{"compound": "Fe2Co", "space_group": "Cmcm, orthorhombic", "method": "PBEsol+DMFT", "largest lasting moment of a d shell in the paramagnet [μB]": 1.961, "largest instantaneous moment of a d shell [μB]": 2.434}
{"compound": "FePd7", "space_group": "Fm-3m, cubic", "system": "under biaxial strain of +1.5% in the (110) plane", "method": "PBEsol+DMFT", "largest lasting moment of a d shell in the paramagnet [μB]": 3.144, "largest instantaneous moment of a d shell [μB]": 3.233}
{"compound": "TiMoS2Se2", "space_group": "P3m1, trigonal", "system": "-1.5% [11-20] uniaxial strain", "method": "PBEsol+DMFT", "largest lasting moment of a d shell in the paramagnet [μB]": 0.038, "largest instantaneous moment of a d shell [μB]": 1.751, "mass enhancement of the quasiparticles": 1.090}
{"compound": "V5MoFe4", "space_group": "P4/mmm", "method": "PBEsol+DMFT", "largest lasting moment of a d shell in the paramagnet [μB]": 0.697, "largest instantaneous moment of a d shell [μB]": 1.877, "mass enhancement of the quasiparticles": 1.713}